gaseous WSF⁻, triplet, anion of: fluorosulfidotungsten / PBE0-D3(BJ)//ωB97X-D3(BJ) (remark: the singlet is spin-contaminated, so the true gap is probably about twice this; a ground state's spin is unsure) / E(singlet) − E(triplet) 0.27 eV
0.25 ML O(hcp)/Ru(0001)-(2×2), surface Ru atom (bonded to 9 Ru, and to I of the adsorbate; 1.2 Å below the adsorbate-free surface's top heavy atom; one of 5 alike) beside reacted TiI4 (split into ITi (on O and Ru) and 3 × I (on Ru)), adsorbed at an areal density of 0.99/nm² / r²SCAN on r²SCAN+rVV10 geometries (remark: other products may be lower) / Q_Bader of Ru (ground state) 0.09 e / Bader charge on Ru in the core-hole state, including the charge of the hole -0.21 e / range (max − min) of Ru 3d5/2 shifts over like atoms in the initial-state approximation 0.18 eV
monoclinic HfO2, F-N pair (FO–NO), charge +1, spin 1/2, on the O site with 3 Hf at a mean 2.08 Å and the O site with 3 Hf at a mean 2.08 Å, about C1 symmetry, nucleus: O with 3 Hf at 2.06 to 2.16 Å, 2.75 Å from the atom with the most spin / r²SCAN on HSE06 geometries (remark: this charge is never the stable one; in a test radical the isotropic part was over 25% off the all-electron value) / ¹⁷O hyperfine coupling (Axx + Ayy + Azz)/3 -5.45 MHz / anisotropic ¹⁷O hyperfine coupling constant b (A∥ = a + 2b) -4.47 MHz
alpha-quartz SiO2, B-vacancy pair (BSi–VO), charge 0, spin 1/2, about C1 symmetry, nucleus: O with 1 B at 1.36 Å and 1 Si at 1.62 Å, 3.55 Å from the atom with the most spin / PBEsol on HSE06 geometries / ¹⁷O hyperfine coupling (Axx + Ayy + Azz)/3 -7.31 MHz / anisotropic ¹⁷O hyperfine coupling constant b (A∥ = a + 2b) -1.51 MHz / eQV_zz/h at the ¹⁷O nucleus -5.51 MHz / Voronoi spin population of the atom 0.017 electrons